When the ordered In0.5Ga0.5N (11-20) surface (space group R-3m, No. 166) (4.7 Å thick film) is calculated with DFT (PBEsol), the work function is 4.8 eV.

We ran r2SCAN+D3(BJ) on the Zn2CuIrLu4 (10-10) surface (space group R-3m, No. 166) (6.9 Å thick film) and found that its work function is 3.4 eV.

We ran DFT (PBEsol) on a (100)-oriented film of PbMg (about 11 Å thick, orientation given in the ordered crystal's axes, with zinc in place of the outermost magnesium) and found that its work function is 4.1 eV.

We ran DFT (PBEsol) on the Co2Ir (100) surface (space group Immm, No. 71) (3.9 Å thick film) (remark: doubtful) and found that its work function is 4.8 eV.